At the DFT-PBEsol level, Al4Fe5Si (#123) (biaxially strained by +3% in the (110) plane, cell otherwise fixed) shows an electronic density of states near the Fermi level (within about 0.2 eV) of 1.082 states/eV per atom, a degree of spin polarisation around EF of -64.10 %, a highest spin magnetic moment among all atomic sites of 0.813 μ_B, an energy relative to the unstrained structure of 28.36 meV/atom and a mean in-plane normal stress in the tension-positive convention of 12.41 GPa. According to DFT (LDA), WZrHfC2 (#160) has an electronic density of states near the Fermi level (within about 0.2 eV) of 0.348 states/eV per atom. According to rev-vdW-DF2, Hf2Ge (#140) has an electronic density of states near the Fermi level (within about 0.2 eV) of 0.406 states/eV per atom. According to vdW-DF-cx, ZnSr2Si3 (#8) (in the unit cell of Sr2ZnAl3) (remark: doubtful: a control may not isolate what it is meant to, or may not be quite as described) has an electronic density of states near the Fermi level (within about 0.2 eV) of 0.445 states/eV per atom. According to DFT-HSE06, A15 V3Si (#223) (uniaxially strained by -3% along [110]) has an electronic density of states near the Fermi level (within about 0.2 eV) of 0.777 states/eV per atom, an energy relative to the unstrained structure of -1.526 meV/atom and a uniaxial tensile stress (negative in compression) of -2.250 GPa. At the DFT-PBEsol level, ZnZr6P2 (#189) shows an electronic density of states near the Fermi level (within about 0.2 eV) of 0.845 states/eV per atom, a shear modulus (VRH average) of 66.98 GPa, an E_VRH of 172.2 GPa, an elastic stiffness c11 of 219.6 GPa, an elastic stiffness c12 of 94.76 GPa and an elastic stiffness c13 of 96.47 GPa. According to DFT-HSE06, AlVTi2N2 (#44) (remark: doubtful: the average over energy may be far from the value at the Fermi level itself, and can even change the other way) has an electronic density of states near the Fermi level (within about 0.2 eV) of 0.426 states/eV per atom. According to DFT-HSE06, ZnCuTi (#99) (in the unit cell of TiRhZn) has an electronic density of states near the Fermi level (within about 0.2 eV) of 0.402 states/eV per atom, a degree of spin polarisation around EF of 21.76 % and a highest spin magnetic moment among all atomic sites of 0.875 μ_B. According to r2SCAN+SOC, TiLuGe (#129) has an electronic density of states near the Fermi level (within about 0.2 eV) of 0.722 states/eV per atom. According to DFT-HSE06, GaRhLa (#12) has an electronic density of states near the Fermi level (within about 0.2 eV) of 0.497 states/eV per atom. According to PBEsol+U, PtRh2DyB (#123) has an electronic density of states near the Fermi level (within about 0.2 eV) of 0.056 states/eV per atom, a degree of spin polarisation around EF of -0.95 % and a highest spin magnetic moment among all atomic sites of 4.973 μ_B. According to MS-PBEl, Te (#221) (external pressure of 3 GPa) has an electronic density of states near the Fermi level (within about 0.2 eV) of 0.521 states/eV per atom, a mean magnitude of the group velocity on the Fermi surface of 16.62 10⁵ m/s, an unscreened plasma energy averaged over polarisation directions of 11.29 eV and a ρ × λ (directional average) of 6.448 10⁻¹⁶ Ω m². According to DFT-PBEsol, Ni2HfB2 (#139) has an electronic density of states near the Fermi level (within about 0.2 eV) of 0.536 states/eV per atom, a shear modulus (VRH average) of 158.5 GPa, an E_VRH of 394.6 GPa, an elastic stiffness c11 of 403.8 GPa, an elastic stiffness c12 of 190.6 GPa and an elastic stiffness c13 of 166.2 GPa. According to DFT-r2SCAN, Co3V2 (#139) (external pressure of 4 GPa) has an electronic density of states near the Fermi level (within about 0.2 eV) of 0.802 states/eV per atom, a degree of spin polarisation around EF of -10.54 % and a highest spin magnetic moment among all atomic sites of 1.628 μ_B. According to r2SCAN+D3(BJ)-ATM, gamma-CuTi has an electronic density of states near the Fermi level (within about 0.2 eV) of 0.574 states/eV per atom and a mean magnitude of the group velocity on the Fermi surface of 3.980 10⁵ m/s. According to DFT-r2SCAN, InGa2NAs2 (Imm2) (+1.12% shear strain between [100] and [001]) has an electronic density of states near the Fermi level (within about 0.2 eV) of 0.045 states/eV per atom, an energy relative to the unstrained structure of 0.441 meV/atom and a shear stress τ of 0.630 GPa.